DFT results

Q: What does DFT-LDA give for wurtzite ZnO with 33.3% Mg on the cation sublattice ((0001) film, εxx = εyy = -1%, single SQS cell (Zn32Mg16O48)) (remark: the same calculation in r2SCAN+rVV10 missed its lab check)?
A: The optical dielectric constant normal to the c-axis is 3.99 and the ε∞,∥ is 4.09.

Task: estimate the HSE06 hybrid DFT result for wurtzite ZnO doped with Hf (4.17% of cation sites), charge-compensated by cation vacancies (4.17% of cation sites) (cell and ions relaxed to zero stress, single Zn44Hf2O48 SQS cell) (remark: the same calculation in r2SCAN+rVV10 missed its lab check).
Answer: optical dielectric constant normal to the c-axis 3.67 and ε∞,∥ 3.73

Task: estimate the GGA-PBEsol result for wurtzite GaN with 25% Mg and 25% Ge on the cation sublattice (cell and ions relaxed to zero stress, single Ga24Mg12Ge12N48 SQS cell) (remark: the same calculation in r2SCAN+rVV10 missed its lab check).
Answer: optical dielectric constant normal to the c-axis 5.76 and ε∞,∥ 5.96

Task: estimate the r2SCAN+rVV10 result for wurtzite Al0.75Sc0.25N with Gd on 12.5% of the cation sites (stress-free, one quasi-random Al30Sc12Gd6N48 cell) (remark: this method missed its lab check).
Answer: optical dielectric constant normal to the c-axis 5.22 and ε∞,∥ 5.44

Q: What does HSE06 hybrid DFT give for wurtzite GaN with Li on 4.17% of the cation sites and P on 4.17% of the cation sites (stress-free, one quasi-random Ga44Li2P2N48 cell) (remark: the same calculation in r2SCAN+rVV10 missed its lab check)?
A: The optical dielectric constant normal to the c-axis is 5.03 and the ε∞,∥ is 5.16.

Task: estimate the r2SCAN+rVV10 result for wurtzite AlN with 8.33% In on the cation sublattice ((0001) film, εxx = εyy = +3%, single SQS cell (Al44In4N48)) (remark: this method missed its lab check).
Answer: optical dielectric constant normal to the c-axis 4.49 and ε∞,∥ 4.62

Task: estimate the DFT-LDA result for wurtzite AlN with 12.5% Ga and 12.5% Gd on the cation sublattice (cell and ions relaxed to zero stress, single Al36Ga6Gd6N48 SQS cell) (remark: the same calculation in r2SCAN+rVV10 missed its lab check).
Answer: optical dielectric constant normal to the c-axis 5.21 and ε∞,∥ 5.34

Q: What does DFT-LDA give for wurtzite AlN with 8.33% Mg and 8.33% Zr on the cation sublattice ((0001) film, εxx = εyy = -2%, single SQS cell (Al40Mg4Zr4N48)) (remark: the same calculation in r2SCAN+rVV10 missed its lab check)?
A: The optical dielectric constant normal to the c-axis is 4.89 and the ε∞,∥ is 5.18.

Task: estimate the r2SCAN+rVV10 result for wurtzite GaN with 25% Be and 25% Si on the cation sublattice (cell and ions relaxed to zero stress, single Ga24Be12Si12N48 SQS cell) (remark: this method missed its lab check).
Answer: optical dielectric constant normal to the c-axis 4.89 and ε∞,∥ 5.04

Task: estimate the r2SCAN+rVV10 result for wurtzite AlN with Ca on 16.7% of the cation sites and Hf on 16.7% of the cation sites (stress-free, one quasi-random Al32Ca8Hf8N48 cell) (remark: this method missed its lab check).
Answer: optical dielectric constant normal to the c-axis 4.95 and ε∞,∥ 5.12

Q: What does r2SCAN meta-GGA give for wurtzite Al0.67Sc0.33N with 16.7% La on the cation sublattice ((0001) film, εxx = εyy = +2%, single SQS cell (Al24Sc16La8N48)) (remark: the same calculation in r2SCAN+rVV10 missed its lab check)?
A: The optical dielectric constant normal to the c-axis is 5.80 and the ε∞,∥ is 5.95.

Q: What does GGA-PBEsol give for wurtzite AlN with 8.33% Sc on the cation sublattice ((0001) film, εxx = εyy = -1%, single SQS cell (Al44Sc4N48)) (remark: the same calculation in r2SCAN+rVV10 missed its lab check)?
A: The optical dielectric constant normal to the c-axis is 4.74 and the ε∞,∥ is 5.00.

Q: What does DFT-LDA give for wurtzite Al0.67Sc0.33N with 16.7% B on the cation sublattice ((0001) film, εxx = εyy = +1%, single SQS cell (Al24Sc16B8N48)) (remark: the same calculation in r2SCAN+rVV10 missed its lab check)?
A: The optical dielectric constant normal to the c-axis is 5.79 and the ε∞,∥ is 5.97.

Task: estimate the DFT-LDA result for wurtzite AlN with B on 4.17% of the cation sites ((0001) film at +1% biaxial strain, one quasi-random Al46B2N48 cell) (remark: the same calculation in r2SCAN+rVV10 missed its lab check).
Answer: optical dielectric constant normal to the c-axis 4.52 and ε∞,∥ 4.71

Task: estimate the GGA-PBEsol result for wurtzite AlN with Ga on 4.17% of the cation sites and Lu on 4.17% of the cation sites (stress-free, one quasi-random Al44Ga2Lu2N48 cell) (remark: the same calculation in r2SCAN+rVV10 missed its lab check).
Answer: optical dielectric constant normal to the c-axis 4.72 and ε∞,∥ 4.94

Task: estimate the r2SCAN meta-GGA result for wurtzite GaN with 33.3% Y on the cation sublattice ((0001) film, εxx = εyy = -2%, single SQS cell (Ga32Y16N48)) (remark: the same calculation in r2SCAN+rVV10 missed its lab check).
Answer: optical dielectric constant normal to the c-axis 5.94 and ε∞,∥ 6.04

Task: estimate the r2SCAN meta-GGA result for wurtzite GaN with 4.17% B on the cation sublattice ((0001) film, εxx = εyy = -3%, single SQS cell (Ga46B2N48)) (remark: the same calculation in r2SCAN+rVV10 missed its lab check).
Answer: optical dielectric constant normal to the c-axis 5.16 and ε∞,∥ 5.60

Q: What does r2SCAN+rVV10 give for Hf/C co-substituted wurtzite AlN (4.17% of cation sites Hf, 4.17% of anion sites C) (cell and ions relaxed to zero stress, single Al46Hf2C2N46 SQS cell) (remark: this method missed its lab check)?
A: The optical dielectric constant normal to the c-axis is 4.43 and the ε∞,∥ is 4.69.

Task: estimate the DFT-LDA result for wurtzite AlN with 16.7% La on the cation sublattice ((0001) film, εxx = εyy = 0%, single SQS cell (Al40La8N48)) (remark: the same calculation in r2SCAN+rVV10 missed its lab check).
Answer: optical dielectric constant normal to the c-axis 5.57 and ε∞,∥ 5.69

Q: What does r2SCAN+rVV10 give for wurtzite GaN with 12.5% Zn and 4.17% W on the cation sublattice (cell and ions relaxed to zero stress, single Ga40Zn6W2N48 SQS cell) (remark: this method missed its lab check)?
A: The optical dielectric constant normal to the c-axis is 5.86 and the ε∞,∥ is 6.15.

Q: What does r2SCAN meta-GGA give for wurtzite GaN with 16.7% Ca and 16.7% Hf on the cation sublattice ((0001) film, εxx = εyy = -2%, single SQS cell (Ga32Ca8Hf8N48)) (remark: the same calculation in r2SCAN+rVV10 missed its lab check)?
A: The optical dielectric constant normal to the c-axis is 5.71 and the ε∞,∥ is 5.89.

Q: What does DFT-LDA give for wurtzite AlN with 12.5% Be and 12.5% Ge on the cation sublattice (cell and ions relaxed to zero stress, single Al36Be6Ge6N48 SQS cell) (remark: the same calculation in r2SCAN+rVV10 missed its lab check)?
A: The optical dielectric constant normal to the c-axis is 4.70 and the ε∞,∥ is 4.95.

Q: What does r2SCAN meta-GGA give for AlN (wurtzite, overall cation-site occupancy: Mg 25%, Hf 25%, dopants only in every other basal plane) (Al24Mg12Hf12N48 supercell, zero stress) (remark: the same calculation in r2SCAN+rVV10 missed its lab check)?
A: The optical dielectric constant normal to the c-axis is 5.09 and the ε∞,∥ is 5.32.

Task: estimate the DFT-LDA result for wurtzite AlN with Be on 8.33% of the cation sites and Ge on 8.33% of the cation sites (stress-free, one quasi-random Al40Be4Ge4N48 cell) (remark: the same calculation in r2SCAN+rVV10 missed its lab check).
Answer: optical dielectric constant normal to the c-axis 4.61 and ε∞,∥ 4.86